First-principles data

Q: What does GGA-PBE give for Fe<sub>2</sub>Co<sub>3</sub>Ni<sub>2</sub> (space group #107) (+3.6% uniaxial strain along [110])?
A: The DOS within ~0.2 eV of E<sub>F</sub> is 0.989 states/eV per atom, the spin polarization near the Fermi level is -61.38 %, the largest local spin magnetic moment μ<sub>spin</sub> is 2.558 μ_B, the strain energy E<sub>s</sub> is 3.986 meV atom⁻¹ and the uniaxial stress σ (positive in tension) is 3.264 GPa.

Q: What does GGA-PBEsol give for hexagonal TiB<sub>2</sub>?
A: The DOS within ~0.2 eV of E<sub>F</sub> is 0.130 states/eV per atom.

Q: What does r²SCAN give for NiSc (space group #221) (-1.5% biaxial strain in the (001) plane) (remark: doubtful: the k-mesh, or the interpolation on it, may be too coarse)?
A: The DOS within ~0.2 eV of E<sub>F</sub> is 0.614 states/eV per atom.

Q: What does GGA-PBEsol give for CuAu-type PtNi?
A: The DOS within ~0.2 eV of E<sub>F</sub> is 1.941 states/eV per atom.

Task: estimate the GGA-PBE result for hcp Mg (+3% biaxial strain in the (10-10) plane).
Answer: DOS within ~0.2 eV of E<sub>F</sub> 0.424 states/eV per atom and average in-plane stress (tensile positive) 1.822 GPa

Task: estimate the GGA-PBE result for CoPdNi<sub>2</sub> (space group #25) (+2.4% biaxial strain in the (010) plane).
Answer: DOS within ~0.2 eV of E<sub>F</sub> 1.426 states/eV per atom, Fermi-surface average of v<sub>F</sub> 2.042 10⁵ m/s, spin polarization near the Fermi level -78.13 % and largest local spin magnetic moment μ<sub>spin</sub> 1.885 μ_B

Q: What does r²SCAN give for HfRuSi (space group #189)?
A: The DOS within ~0.2 eV of E<sub>F</sub> is 0.391 states/eV per atom.

Q: What does GGA-PBEsol give for Bi<sub>2</sub>P<sub>2</sub>S<sub>3</sub> (space group #166)?
A: The DOS within ~0.2 eV of E<sub>F</sub> is 0.282 states/eV per atom.